{"formula": "zinc oxide (ZnO)", "case": "point defect V_Zn, charge +1, spin 3/2, about C3v symmetry, nucleus: Zn with 4 O at 1.94 to 2.00 Å, 2.0 Å from the atom with the most spin, mean of 6 alike", "xc": "PBEsol on HSE06 geometries", "quadrupole coupling constant of ⁶⁷Zn [MHz]": 10.8, "Voronoi atomic spin population ρ [electrons]": 0.018}
{"formula": "Y-substituted polar orthorhombic Hf0.5Zr0.5O2 with Y on 6.25% of cation sites and 1.56% of the O sites vacant to compensate it", "case": "(111) film at +3% biaxial strain, one quasi-random Hf15Zr15Y2O63 cell, lowest unconstrained path found for polarization reversal in 32 formula units", "xc": "HSE06 on r2SCAN+rVV10 geometries", "remark": "not checked against measurements", "transition-state energy for polarization switching, relative to the initial polar state [meV per formula unit]": 4.2}
{"formula": "SiH3I(ads) → SiH2I(ads) + H(ads) on Si-terminated NiSi2(111)", "xc": "harmonic transition-state theory on optB88-vdW//rev-vdW-DF2", "remark": "the same calculation in rev-vdW-DF2 missed its lab check on barriers", "log10 k_fwd (s⁻¹) at 200 °C": 7.3, "log10 k_fwd (s⁻¹) at 300 °C": 8.2, "log10 k_fwd (s⁻¹) at 400 °C": 8.7, "300 °C reverse rate constant per site at unit coverages, log10(k/s⁻¹)": 1.8, "log10 of the probability of reaction per surface impingement from the gas at 300 °C": -3.7}
{"formula": "reaction Ir(MeCp)(chd)* + O* → Ir(MeCp)* + cyclo[CH(O)CHCH2CH2CHCH]* on Ir(211)", "case": "chd: 1,3-cyclohexadiene", "xc": "rev-vdW-DF2", "remark": "this method missed its lab check; a much lower path may exist; only an estimate, as no saddle converged", "barrier height from the separately adsorbed reactants [eV]": 2.84}
{"formula": "(0001) face of beta-Si3N4 carrying 6.0 OH and 6.0 NH groups per square nanometer", "case": "etch step (*N)2(*NH)Si(OH) + H2O(g) → (*N)2Si(OH)2···*NH2 (H2O adding across the Si-N back bond (to *NH)), 1.50 nm² cell", "xc": "HSE06-D3(BJ)//r2SCAN+rVV10 with a CCSD(T) cluster correction", "remark": "not checked against measurements; the surface is metastable, as it has a lower form", "energy change on adsorption of the intact reactant (negative if bound) [eV]": -0.54, "E(product) − E(separated reactants) [eV]": 1.03}
{"formula": "the transition state for diffusion of O into the Al-terminated Al3Ta(110) surface", "case": "the most weakly bound atom of an adsorbed layer of 4.3 O atoms/nm² (3 per cell), with the others left on the surface, between its most stable site up to 2.15 Å deep and that 2.15 to 5 Å deep", "xc": "rev-vdW-DF2", "frequency ν of the softer of the two O vibrations perpendicular to the diffusion path, host held fixed [cm⁻¹]": 329, "frequency ν of the stiffer of the two O vibrations perpendicular to the diffusion path, host held fixed [cm⁻¹]": 713}
{"formula": "HBr-induced splitting of In(OH)2(H2O)-PH2 (InP model cluster) at its In–P bond under aqueous conditions", "case": "3 further explicit waters, etchant at 1 mol/L, its parts already together, a path on which the metal first binds the new group", "xc": "ωB97M-V/SMD//B3LYP-D4", "remark": "this method missed its lab check; includes the metal's uptake of water; the metal may hold too few waters", "free energy of the pre-reaction complex with respect to the isolated reactants at 25 °C [kJ mol⁻¹]": -56.1, "Gibbs free energy of the first transition state (In-Br bond formation) relative to the separated reactants at 25 °C [kJ mol⁻¹]": -36.9, "Gibbs energy with respect to the infinitely separated reactants of the intermediate with the bond intact and a new group other than water coordinated to the metal at 25 °C [kJ mol⁻¹]": -64.0, "Gibbs energy of the second transition state relative to the separated reactants (In-O forms, In-P breaks and H transfer, 25 °C) [kJ/mol]": 56.5, "product-complex free energy at 25 °C, referenced to the free reactants [kJ mol⁻¹]": -40.2}
{"formula": "the gas-phase reaction WCl5 + SiH3NHSiH3 → W(N(SiH3)2)Cl4 + HCl", "case": "second reactant: a molecular model of an imide bridge; surface modeled: silicon nitride", "xc": "ωB97X-D3(BJ)", "r_W–N (new bond in product 1) [angstrom]": 1.85, "BO_Mayer(W–N) of the new bond in product 1": 1.31, "q_W (Hirshfeld, product 1) [e]": 0.56, "length of the newly formed H–Cl bond in the second product [angstrom]": 1.28, "MBO of the newly formed H–Cl bond in product 2": 0.99}
{"formula": "gallium antimonide (GaSb)", "sg": "F-43m, cubic", "case": "Ti substituting for Ga at the (110) antiphase boundary, charge +1, relative to its site in the bulk", "xc": "PBEsol on rescaled r2SCAN geometries (VASP)", "remark": "not checked against measurements", "E_site at d = 1.0 Å from the fault center (neighbors: 1 Ga, 3 Sb) [eV]": 0.431, "site energy at 3.3 Å from the fault center with 4 Sb neighbors [eV]": -0.018}
{"formula": "the gas-phase dissociation GaH2(AsH3)⁻ → GaH(AsH3) + H⁻", "xc": "ωB97M-V//ωB97X-D3(BJ)", "remark": "not checked against measurements", "0 K dissociation energy [eV]": 2.13}
{"formula": "bare (0001) face of ruthenium", "case": "reaction MeSH → CH3S* + H* (MeSH = methanethiol), 1.01 nm² cell", "xc": "r2SCAN+rVV10", "dTS(S–H) of the bond cleaved in the reaction [angstrom]": 1.43, "lower limit on the imaginary-mode wavenumber at the TS [cm⁻¹]": 128}
{"formula": "cleavage of the Ge–Ge bond in the Ge cluster model Ge(GeH3)F2-GeH3 by aqueous HF2⁻", "case": "3 further explicit waters, etchant at 1 mol/L, associative path", "xc": "ωB97M-V/SMD//B3LYP-D4", "remark": "this method missed its lab check", "reactant complex (RC) electronic energy relative to infinitely separated reactants [kJ mol⁻¹]": -44.4, "electronic energy of formation of the first intermediate (adduct) from the isolated reactants [kJ mol⁻¹]": -49.6, "electronic energy of the second intermediate (bond cleaved, new group on the central atom) relative to the separated reactants [kJ mol⁻¹]": 48.0, "E_rel of TS3 (2 H transfers, electronic energy, zero at isolated reactants) [kJ mol⁻¹]": 56.4, "electronic energy ΔE of the product complex referenced to the free reactants [kJ mol⁻¹]": -67.3}
{"formula": "hydroxylated rutile SnO2(110), with 4.7 terminal OH and 4.7 bridging OH per nm², after replacing 4.7 OH per nm² by F", "case": "removal of one surface atom as SnF4(g), 1.29 nm² cell", "xc": "HSE06//r2SCAN+rVV10", "remark": "not checked against measurements; an upper bound; sensitive to the slab's thickness", "E_rem, lowest value among the sites found, any ligands sourced from the surface [eV]": 7.49}
{"formula": "hydroxylated tetragonal SrTiO3(001), SrO-ended, with 3.3 OH that bridge two Sr and 3.3 lattice OH per nm²", "case": "etch step *Sr + *OH + HF(g) + H2O(g) → *Sr-F + H2O(g) + H2O(g) (HF turning OH into H2O, with H2O as the proton's relay, with its F going to Sr), 1.21 nm² cell", "xc": "r2SCAN+rVV10", "remark": "not checked against measurements; a higher saddle may lie on the way; the saddle covers only a later part of the step; the saddle covers only part of the step; the saddle may be that of another motion; the surface is metastable, as it has a lower form", "backward barrier from the adsorbed product state [eV]": 0.07}
{"formula": "In-doped wurtzite GaN with In on 16.7% of cation sites", "case": "(0001) film at +1% biaxial strain, one quasi-random Ga40In8N48 cell, single domain", "xc": "r2SCAN+rVV10", "remark": "not checked against measurements", "piezoelectric coefficient e33 [C/m2]": 1.02, "piezoelectric coefficient e31 [C/m2]": -0.39, "piezoelectric coefficient e15 [C/m2]": -0.29, "e31,f piezoelectric coefficient of a substrate-clamped film [C/m2]": -0.67}
{"formula": "tetragonal lead titanate", "sg": "P4mm, tetragonal", "case": "point defect Mg_i", "xc": "r2SCAN with HSE06 band edges + a polaron self-interaction correction", "remark": "a lower state may be missing; the host's gap is unsure", "(+/2+) double donor level above the valence band [eV]": 2.83, "(+/2+) double donor level below the conduction band [eV]": 0.22}
{"formula": "amorphous In-Ga-Zn-O (In:Ga:Zn = 2:1:2)", "case": "In atom (neighbours O at 2.15, 2.15, 2.15, 2.16 and 2.17 Å; nearest metal Zn at 2.94 Å; 4.52 Å from the defect) at an O vacancy holding one H (charge 0; as H on metal; the missing O was bonded to 2 In and 1 Zn; nearest metals Zn at 1.8 Å, In at 2.1 Å, In at 2.4 Å, Zn at 2.9 Å and Ga at 3.6 Å)", "xc": "DFT (r2SCAN)", "remark": "not checked against measurements; a learned potential made the glass; this method's Ga and In couplings were 30 to 70% too small in two measured radicals; the isotropic part lacks core polarization; this form is never the stable one in HSE06", "isotropic hyperfine constant A_iso of ¹¹⁵In [MHz]": 45.1, "¹¹⁵In hyperfine interaction along the principal axis of weakest coupling [MHz]": 44.3, "principal value of A(¹¹⁵In) with the second-largest magnitude [MHz]": 45.0, "¹¹⁵In hyperfine coupling tensor principal component (largest in magnitude) [MHz]": 46.1}
{"formula": "silicon (Si)", "case": "H_i–Sb_Si pair, net spin 0 μB at charge +2 and 1 μB at charge +1", "xc": "HISS", "remark": "one charge is never the lowest (negative U); the pair isn't bound at some charges; such values missed their lab check", "photoluminescence linewidth at 0 K for recombination of a conduction-band electron with the defect in charge state +2 [eV]": 0.11, "FWHM at 0 K of the luminescence from hole capture by a centre of charge +1 [eV]": 0.11}
{"formula": "gas-phase dissociation GaMe3(C2H4) → GaMe2(C2H4) + CH3", "xc": "CCSD(T)//ωB97X-D3(BJ)", "remark": "not checked against measurements", "0 K bond dissociation energy [eV]": 2.78}
{"formula": "interstitial H in amorphous In-Ga-Zn oxide (In:Ga:Zn = 1:1:2)", "case": "162-atom sample no. 8, Fermi level at the conduction band minimum, against ½H2", "xc": "HISS", "remark": "a learned potential made the glass; the activation energy is too high, to judge by measurements", "formation plus migration energy for long-range diffusion, from the lowest-energy site, charge state +1 [eV]": 0.62}
{"formula": "monoclinic P21/c Hf0.5Zr0.5O2 with 6.25% cation-site Gd doping and 1.56% of O sites vacant for charge compensation", "case": "clamped to the polar phase's (001) plane at +2% biaxial strain, in its own lowest orientation, one quasi-random Hf15Zr15Gd2O63 cell", "xc": "DFT (r2SCAN)", "remark": "not checked against measurements; 4f levels left out", "calculated electronic band gap (counting any defect levels) [eV]": 4.25}
{"formula": "methylated amorphous SiO2 (a model of SiOCH), with 2.8 Si-CH3 and 1.4 OH per nm²", "case": "reaction acetone → C3H6O(CH3)* (in which the surface's Si-C bond parts, with what it took from the surface in brackets), 1.45 nm² cell", "xc": "r2SCAN+rVV10", "remark": "not checked against measurements; one patch of a glass that a learned potential made; the slab may have a lower form", "energy of the adsorbed products relative to the separated reactants [eV]": -1.54}
{"formula": "antiparallel bilayer of PtSe2 on GaSe sliding from AbbA BaC to AbbA CbA stacking", "case": "sites lettered from the bottom, anions in capitals, strained to a common lattice", "xc": "DFT (LDA)", "remark": "not checked against measurements", "lattice constant [angstrom]": 3.693, "change in the electrostatic potential jump, upper minus lower vacuum [mV]": -131.8, "switchable vertical polarization in 2D (half the absolute difference in areal dipole density between the two states) [pC/m]": 0.584, "sliding barrier (out of AbbA CbA stacking) [meV per unit cell]": 26.32, "sliding barrier per area (out of AbbA CbA stacking) [meV/Å²]": 2.229, "sliding barrier (out of AbbA BaC stacking) [meV per unit cell]": 14.91}
{"formula": "CH2CO/IrSi(011), Si-terminated, axes b < a < c", "xc": "rev-vdW-DF2", "remark": "this method missed its lab check on binding energies", "ΔG_ads (harmonic approximation, 200 °C, 10 Pa) [eV]": -0.63, "ΔG_ads (harmonic approximation, 300 °C, 10 Pa) [eV]": -0.35, "ΔG_ads (harmonic approximation, 400 °C, 10 Pa) [eV]": -0.06}
{"formula": "elementary step NHNH* → 2NH* on the Cu(111) surface", "xc": "r2SCAN+rVV10//rev-vdW-DF2", "remark": "not checked against measurements", "energy of reaction with all species adsorbed separately [eV]": -1.15}
{"formula": "Pd2Si", "sg": "P-62m", "case": "free-standing 1.12 nm thick (10-10) film, 14 atomic layers, both faces Pd-terminated and cut 0.34 Å above the next Si layer, 300 K, current along [0001]", "xc": "PBEsol + non-self-consistent spin-orbit coupling on rescaled r2SCAN geometries", "remark": "not checked against measurements", "ballistic Landauer conductance per unit width at μ − EF = -0.2 eV [G₀/nm]": 5.45, "ballistic Landauer conductance per unit width at μ − EF = -0.1 eV [G₀/nm]": 4.43, "ballistic Landauer conductance per unit width at μ − EF = +0.1 eV [G₀/nm]": 5.62, "ballistic Landauer conductance per unit width at μ − EF = +0.2 eV [G₀/nm]": 5.60}
{"formula": "MeOH adsorbate on a clean AlN(10-10) surface", "case": "coverage 1.08 per nm², intact", "xc": "RPBE-D3//r2SCAN+rVV10", "remark": "not checked against measurements; at best metastable, as a reacted form is lower in r2SCAN+rVV10", "electronic adsorption energy ΔE_ads, exothermic negative [eV]": -1.37}
{"formula": "regular In–O bond near the interface between amorphous In3GaZn2O8 and amorphous HfO2 on top of it", "case": "2.3 Å into the amorphous In3GaZn2O8 from interface 1, total charge 0, reaction: among the atoms of In-O + HF, a step that breaks O-H and forms O-H", "xc": "r2SCAN+rVV10", "remark": "one path at one site in one model; not checked against measurements", "total-energy change from initial to final state [eV]": 0.40}
{"formula": "gaseous PtOBr2⁻", "case": "doublet, anion of: dibromooxoplatinum", "xc": "ωB97X-D3(BJ)", "harmonic wavenumber of normal mode 1 of 6 in order of increasing frequency [cm⁻¹]": 71, "harmonic wavenumber of normal mode 2 of 6 in order of increasing frequency [cm⁻¹]": 85, "harmonic wavenumber of normal mode 3 of 6 in order of increasing frequency [cm⁻¹]": 132, "harmonic wavenumber of normal mode 4 of 6 in order of increasing frequency [cm⁻¹]": 214, "harmonic wavenumber of normal mode 5 of 6 in order of increasing frequency [cm⁻¹]": 249, "harmonic wavenumber of normal mode 6 of 6 in order of increasing frequency [cm⁻¹]": 769}
{"formula": "acac loss from adsorbed AlH(acac), giving AlH* + acac*, on Co(0001)", "case": "acac: acetylacetonate", "xc": "rev-vdW-DF2", "remark": "this method puts whole depositions too far uphill", "energy of reaction with all species adsorbed separately [eV]": 1.30}
{"formula": "bare W(110)", "case": "HfCl4 adsorbed on a full inhibitor layer of 2,2,6,6-tetramethyl-3,5-heptanedione (enol) (bound by Hthd → C11H19O2* + ½ H2; 1.3 per nm²), 1.48 nm² cell, gas at 10 Pa", "xc": "transition-state theory on rev-vdW-DF2//r2SCAN+rVV10", "remark": "not checked against measurements; it binds more strongly between the inhibitors; rates may be too high at low temperature; with estimated vibrations", "log10(equilibrium coverage) of the molecularly adsorbed species at 250 °C, as a fraction of sites and with reactions neglected": -9.0}
{"formula": "molybdenum (Mo)", "sg": "Im-3m, cubic", "case": "point defect Ge_Mo", "xc": "DFT (r2SCAN)", "relaxation volume in a 216-site supercell [Å3]": -1.6, "separation between the defect atom and its nearest Mo neighbour [angstrom]": 2.76, "net atomic charge of the Ge defect atom from Bader analysis [e]": -0.57}